First-principles data

HSE06-D3(BJ)//r²SCAN+rVV10 gives the etch step *ZrF4 + *O + HF(g) + HF(g) → *ZrF4-F + *O-H + HF(g) (HF splitting its H-F bond over ZrF4 and O, with a second HF as the proton's relay) on fluorinated m-ZrO$_{2}$($\bar{1}$11) with F density 18.0 nm⁻² (Zr site with starting neighbours O 1.97, O 1.99, O 2.24, F 2.02, F 2.07, F 2.16, F 2.36 Å, cell area 1.33 nm²) (remark: the surface is metastable, as it has a lower form) a calculated band gap E$_{g}$ of the thin slab after reaction (surface states included, any gas-phase product removed) of 5.76 eV and a highest occupied energy level of the slab relative to vacuum after the reaction step and removal of any gaseous product of -10.62 eV.

r²SCAN+rVV10 predicts that the etch step I2(g) → I (on the site's neighbour I) + I (on the site's neighbour Si), with the surface's Si-Si (the named bond) parted (the first reaction of I2 near the Si-Si chain bond of (*Si)(*SiH)SiI2; once the site has reacted with 1 HI) on H-terminated Si(110) (one H per surface Si atom) (simulation box with 1.25 nm² in-plane area) (remark: its k-points omit Γ, so the gap may be too wide) has a calculated thin-slab bandgap (before the etch step, surface states included) of 1.76 eV, a calculated electronic band gap of the thin slab in the transition structure, with surface states included of 1.38 eV and a calculated post-reaction thin-slab bandgap (products adsorbed, surface states included) of 1.23 eV.